{"formula": "Ag2CdGeTe2Se2", "sg": "C2", "xc": "r2SCAN+rVV10", "volume [Å^3/atom]": 29}
{"formula": "Sc3NiO6", "sg": "R-3", "xc": "HSE06", "formation enthalpy [eV/atom]": -3.0}
{"formula": "Mg2FeO3", "sg": "P21/m", "xc": "r2SCAN+U", "bulk modulus [GPa]": 171}
{"formula": "vanadium dihydride", "sg": "I4/mmm", "xc": "r2SCAN", "formation enthalpy [eV/atom]": -0.3}
{"formula": "HfGaScO5", "sg": "Pnma", "xc": "r2SCAN+rVV10", "formation enthalpy [eV/atom]": -3.3}
{"formula": "Bi2TeO6", "sg": "Cmce", "xc": "HSE06", "calculated electronic band gap [eV]": 2.8}
{"formula": "InTaF3", "sg": "P1", "xc": "r2SCAN", "mass density [g/cm³]": 6.60, "decomposition energy ΔEd (compound minus competing phases) [meV atom⁻¹]": 67, "cohesive energy (E_coh) [eV/atom]": 5.04, "DOS at the Fermi level [per eV per atom]": 0.14}
{"formula": "IrOsB2", "sg": "P-6m2", "xc": "r2SCAN", "bulk modulus [GPa]": 351}
{"formula": "Mn2Zn6As2Te5", "sg": "P42/nmc", "xc": "HSE06", "calculated electronic band gap [eV]": 1.7}
{"formula": "gamma-magnesium orthogermanate", "case": "(2 1 1) surface", "xc": "r2SCAN", "surface energy per unit area [J m⁻²]": 1.9}
{"formula": "Mo5O14Cl2", "sg": "Cm", "xc": "r2SCAN+rVV10", "formation enthalpy [eV/atom]": -2.0}
{"formula": "MoNbSrKO6", "sg": "Fddd", "xc": "r2SCAN", "shear modulus G [GPa]": 110, "elastic modulus [GPa]": 277}